{"formula": "BaSrNBr", "sg": "R3m", "xc": "hybrid DFT (HSE06)", "enthalpy of formation [eV per atom]": -1.31}
{"formula": "Tb5Mg24", "sg": "I-43m", "xc": "r2SCAN, with independent particles", "optical constant k of the film at 193 nm": 1.60, "film RI at 193 nm": 0.34}
{"formula": "Ba7Mo4O19", "sg": "C2/m", "xc": "r2SCANh", "theoretical lowest direct bandgap [eV]": 3.41, "bandgap calculated with spin–orbit coupling (SOC) [eV]": 3.35, "density ρ [g/cc]": 6.20, "formation energy with respect to competing phases [meV/atom]": 6}
{"formula": "Al2SiTe", "sg": "I-42d", "xc": "derived from AMSET without the carriers' screening of phonons (r2SCAN's bands fitted to HSE06's, with spin-orbit coupling), and from the phonons' Boltzmann equation (r2SCAN+rVV10)", "peak n-type ZT at 600 K with the lattice thermal conductivity scaled from 300 K": 0.188}
{"formula": "In2Ga4O9", "sg": "C2/m", "xc": "DFT (r2SCAN)", "mean atomic volume [A^3/atom]": 11.7}
{"formula": "Zn2GeS4", "sg": "I-42m", "xc": "Boltzmann equation in r2SCAN", "fractional contribution of intermode tunnelling to κph at room temperature from the phonon Boltzmann equation in r2SCAN [%]": 0.65, "κph anisotropy ratio (max/min, 300 K, r2SCAN-BTE)": 1.61, "lowest directional κL at room temperature (r2SCAN, phonon BTE) [W/m·K]": 10.41, "⟨Γ/ω⟩ (phonon BTE, r2SCAN, 300 K) [%]": 1.36, "average κL at room temperature (BTE, r2SCAN) [W/m·K]": 12.54}
{"formula": "K2Zn3SiAs4", "sg": "C222", "xc": "G0W0 from r2SCAN, with spin-orbit coupling where it matters, averaged at 300 K, over all directions", "mean effective mass of conduction electrons from one-shot GW [m_e]": 0.265}
{"formula": "Ba2Mg3H10", "sg": "C2/m", "xc": "hybrid DFT (HSE06)", "theoretical E_gap [eV]": 4.04}